DFT results

HSE06 on r2SCAN geometries predicts that an In atom (bonded to 6 O; 3.87 Å from the defect) at an O vacancy (charge +2; the missing O was bonded to 2 In and 1 Ga; nearest metals Ga at 2.0 Å, In at 2.3 Å, In at 2.6 Å, Ga at 2.9 Å and Ga at 3.7 Å) in amorphous In-Ga oxide (In:Ga = 2:1) (remark: such values missed their lab check, which had only other elements; a learned potential made the glass) has an indium-115 quadrupolar coupling C_Q of -235 MHz.